Compound & Space group & Case & Method & Remark & Result \\
\hline
thermal atomic layer deposition of CoAl from Co₂(CO)₈ followed by Al(C₂H₅)₃ on the mixed Al/Co-terminated CoAl(110) surface & - & doses: 10 Pa for 2 s then 100 Pa for 10 s, with 5 s purges & a mean-field microkinetic model on RPBE//rev-vdW-DF2 (worse than guessing on published processes) & this model missed its lab check; growth from the precursor alone may be false; the model has no sink for the precursor's carbon, so any that stays limits growth; unlimited, CVD-like growth from an endless supply of gas, off the film's composition, with solid C favoured & net Co growth per cycle (200 °C) 140000 atoms/nm²; net Al growth per cycle (300 °C) 0.12 atoms/nm² \\
substitutional hydrogen on an oxygen site, H_O, in amorphous indium hafnium zinc oxide (In:Hf:Zn = 3:1:2) & - & H attached to both Zn (1.63 Å) and Hf (2.16 Å), 2.52 Å from the closest O, charge state q = -1 & r²SCAN & a learned potential made the glass; this method's wavenumbers just missed their lab check & highest harmonic wavenumber of H 1643 cm-1; Bader charge of H -0.52 e \\
reaction Ru(MeCp)2* → Ru(cyclo[C(CH2)CHCHCHCH])(MeCp)* + H* on Ru(0001) precovered with 7.5 CO per nm² & - & A = 1.59 nm² & harmonic transition-state theory on rev-vdW-DF2 & this method missed its lab check on clean surfaces' barriers; may be too fast, as any rise to the separated fragments isn't counted & log10 of the forward rate constant in s⁻¹ (200 °C) 10.2; log10 of the forward rate constant in s⁻¹ (300 °C) 10.7; log10 of the forward rate constant in s⁻¹ (400 °C) 11.0 \\
Zn at the Σ9 (221)[1-10] symmetric tilt grain boundary in fcc Rh & - & substituting for Rh, 1.15 solute atoms per nm² & PBEsol + Landauer transport & the same calculation in r2SCAN missed its lab check on pure metals' clean boundaries; may not be converged & specific resistance added to the clean boundary's 0.044 fΩ m²; specific resistance 0.451 fΩ m²; mean electron reflection probability 50.3 %; Landauer conductance per area 1.115 ×10¹⁵ S/m² \\
the reaction Al(CH3)3* → Al(CH3)2* + CH3* on Al-terminated θ-CuAl2(001) precovered with 2.2 Me-amd per nm² & - & 1.83 nm² cell, Me-amd: N,N'-dimethylacetamidinate & optB88-vdW//rev-vdW-DF2 & the same calculation in rev-vdW-DF2 missed its lab check on clean surfaces' barriers; the layer has a lower arrangement that the search missed & activation barrier from the adsorbed reactant 0.45 eV; reverse activation barrier from the separately adsorbed products 0.76 eV; energy of the transition state relative to the gas-phase reactant -0.87 eV \\
Si2N2O & - & recoiling N atom, sinoite structure, axes c < b < a, bonded to 3 Si, 200-atom cell at 0 K, kicked along [-0.17 1 -0.64], 54° from pointing at a bonded neighbour, on a line that passes 1.4 Å from the Si atom 1.0 Å ahead, one trajectory after a recoil of 17.2 eV & r2SCAN molecular dynamics & - & kinetic energy of the struck atom (at 27.66 fs) 1.59 eV; kinetic energy of the struck atom (at 39.22 fs) 0.76 eV; kinetic energy of the struck atom (at 58.4 fs) 0.25 eV; kinetic energy of the struck atom (at 86.47 fs) 0.40 eV; kinetic energy of the struck atom (at 132.08 fs) 0.03 eV; kinetic energy of the struck atom (at 195.24 fs) 0.14 eV \\
reaction MoCp2Cl2* → MoCp2Cl* + Cl* on Mo(110) precovered with 11.4 H per nm² & - & A = 1.75 nm² & r2SCAN+rVV10//rev-vdW-DF2 & the same calculation in rev-vdW-DF2 missed its lab check on clean surfaces' barriers; any barrier to entering the layer is left out; the top lies below the separated reactants or products & energy of the transition state relative to the gas-phase reactant -2.61 eV \\
gaseous HOI & - & name: hypoiodous acid & binary-encounter-Bethe (BEB) theory on G0W0 levels//ωB97X-D3(BJ) & not checked against measurements & electron energy at the peak of the ionization cross section 67 eV \\
amorphous HfO₂/amorphous In₂O₃ heterostructure & - & In atom (bonded to 5 O at 2.07 to 2.24 Å; 3.1 Å from the defect's centre; 3.3 Å into the amorphous In2O3 from the interface) at an O vacancy with added N (charge +4; spin moment 1 μB; 0.3 Å into the amorphous In2O3 from the interface) in a stack & r2SCAN ΔSCF on HSE06 geometries & atoms' shifts narrowly missed their lab check; one small model of the interface; the mean of any spin-split line; includes a wider rearrangement of the stack; atoms move off their sites & core-level In 3d binding-energy shift (relative to the mean line inside the amorphous In2O3 without the defect) 0.38 eV \\
molybdenum monocarbide & P-6m2, no. 187 & vacancy-mediated Au diffusion, substitutional on the C site, paired with V_C & optB86b-vdW on r2SCAN geometries & the same calculation in r2SCAN missed its lab check; an upper bound & activation energy of diffusion at a fixed vacancy concentration 2.19 eV \\
2×1-reconstructed Ge(001), otherwise H-terminated & - & reaction SiCl3* + H* → SiCl2* + HCl(g) (elimination from an adsorbed fragment; the group's Cl leaves with the other site's H, and its Si atom bonds to that site) at neighbouring atoms of two dimers in one row (Ge-SiCl3 and Ge-H), surface supercell of 2.56 nm² & HSE06-D3(BJ)//r2SCAN+rVV10 & not checked against measurements & reaction energy (to the separated products) 1.92 eV; reaction energy (to the adsorbed products, before desorption) 1.59 eV; desorption energy of the gaseous product 0.33 eV \\
wurtzite GaN & P63mc & F on N's site next to Zn on Ga's site, charge +1, Cs symmetry & r²SCAN & - & mean distance from F to 3 Ga neighbours (for the defect's F) 2.133 Å; net spin moment 0 μB \\
wurtzite aluminum nitride & - & Al-site Mo, charge +1, spin 1, about C3v symmetry, nucleus: N with 4 Al at 1.87 to 1.90 Å, 4.27 Å from the atom with the most spin, mean of 6 alike & PBEsol on HSE06 geometries & - & isotropic ¹⁴N hyperfine coupling a 0.47 MHz; axial ¹⁴N hyperfine coupling b (A∥ = a + 2b) 0.11 MHz; quadrupole coupling eQVzz/h of ¹⁴N -0.06 MHz; net spin on the atom (in its Voronoi cell) 0.002 electrons \\
β-Si₃N₄(0001) with surface densities of 6.0 nm⁻² for NH₂ and 6.0 nm⁻² for NH & - & band of the N-H stretch of hydrogen-bonded NH2 bonded to Si (the lower in wavenumber of 2 such; one mode per cell) at the reacting site before the step N-H* + N-Hf(NH2)3* → (N)2Hf(NH2)2* + NH3 (earlier: HfCl4 binds at N-H and loses Cl as HCl, then NH3 replaces the grafted group's Cl with NH2, releasing HCl (three times)), simulation cell of 1.5 nm² & GGA-PBEsol & such values missed their lab check in r2SCAN+rVV10 & harmonic wavenumber 3041 cm-1 \\
amorphous In-Zn oxide (In:Zn = 1:2) & - & In atom (bonded to 5 O at 2.08 to 2.29 Å), defect-free, quenched sample 7 & r2SCAN with semicore states & such values missed their lab check, which had only other elements; a learned potential made the glass & quadrupole coupling C_Q of ¹¹⁵In 385 MHz \\
V_O with added Cl near the a-HfO₂/a-SiO₂ interface & - & a-HfO₂ side of interface 1, d = 5.5 Å & r²SCAN & one site in one model; includes a wider rearrangement of the stack; its depth differs with its charge; not checked against measurements & binding energy (positive if bound) relative to a free Cl atom (Fermi level at the CBM of amorphous HfO2) 3.96 eV \\
pristine (001) facet of m-HfO₂ & - & surface Hf atom (bonded to 4 O, and to 2 O of the adsorbate; 0.8 Å below the adsorbate-free surface's top heavy atom) beside intact adsorbed Mo(CO)6, 0.95 nm⁻² coverage & r2SCAN ΔSCF on r2SCAN+rVV10 geometries & its lab check passed, but had no case like this; the surface is metastable, as it has a lower form; a bond of the surface opens; less sure, as electrons probably drifted into a level that the hole pulls down; less sure for a transition metal in a compound & core-level Hf 4f7/2 binding-energy shift (relative to the substrate's own line) 0.15 eV; final-state (screening) part of the Hf 4f7/2 shift (relative to the substrate's own line) 0.01 eV \\
surface-bound CH₃NCH₂ on aluminum-terminated Ni₂Al₃(10-11) & - & - & optB88-vdW//rev-vdW-DF2 & the same calculation in rev-vdW-DF2 missed its lab check on binding energies & harmonic free energy of adsorption at 10 Pa (200 °C) -1.23 eV; harmonic free energy of adsorption at 10 Pa (300 °C) -0.95 eV; harmonic free energy of adsorption at 10 Pa (400 °C) -0.67 eV \\
HZO & Pc, no. 7 & defect pair of Hf-site Y and Hf-site Ga, polar orthorhombic phase, Hf and Zr in alternate (001) planes, charge -1, spin 1/2, about C1 symmetry, nucleus: Zr with 7 O at 2.02 to 2.27 Å, 2.27 Å from the atom with the most spin & PBEsol on HSE06 geometries & a lower, rearranged state exists; the isotropic part lacks core polarization & axial ⁹¹Zr hyperfine coupling b (A∥ = a + 2b) 0.23 MHz \\
amorphous In-Ga-Zn oxide (In:Ga:Zn = 2:1:3) & - & Zn atom (bonded to 4 O; 1.91 Å from the defect) at an O vacancy (charge 0; the missing O was bonded to 2 In and 2 Zn; nearest metals Zn at 1.4 Å, In at 1.8 Å, Zn at 1.9 Å, In at 2.5 Å and In at 3.5 Å) & LAK on r2SCAN geometries & such values missed their lab check; a learned potential made the glass & quadrupole coupling C_Q of ⁶⁷Zn -6.2 MHz \\
magnesium oxide & Fm-3m, no. 225 & Mg-site Os, charge +2, spin 1, about D4h symmetry, nucleus: Os with 6 O at 1.98 to 2.05 Å, part of the defect and with the most spin & PBEsol on HSE06 geometries & transition-metal guests' couplings missed their lab check; the orbital term is left out, and may be large; the isotropic part lacks core polarization & axial ¹⁸⁹Os hyperfine coupling b (A∥ = a + 2b) 42.1 MHz \\
amorphous oxide of Ga and Zn in the atomic ratio 2:1 & - & Ga atom (bonded to 4 O; to 5 O without the defect; 2.28 Å from the defect) at an O vacancy (charge 0; the missing O was bonded to 2 Ga and 1 Zn; nearest metals Ga at 1.6 Å, Zn at 1.8 Å, Ga at 2.3 Å, Ga at 2.5 Å and Zn at 3.4 Å) & LAK on r2SCAN geometries & such values missed their lab check; a learned potential made the glass; the sign means little, as η is near 1 & quadrupole coupling C_Q of ⁷¹Ga 21.5 MHz \\
(Zn, Si) co-doped layered hexagonal AlN with 16.7% Zn and 16.7% Si on the cation sites, layers held flat & - & on a wurtzite-phase (0001) template at +1% epitaxial strain, single quasirandom Al₃₂Zn₈Si₈N₄₈ supercell & r2SCAN+rVV10 & the same calculation in HSE06 missed its lab check & calculated band gap (counting any defect levels) 2.96 eV \\
amorphous In-Ga-Zn oxide (In:Ga:Zn = 4:1:1) & - & O atom (bonded to 4 In at 2.09 to 2.41 Å), defect-free, quenched sample 6 & r2SCAN with semicore states & such values missed their lab check; a learned potential made the glass & quadrupole coupling C_Q of ¹⁷O -2.42 MHz \\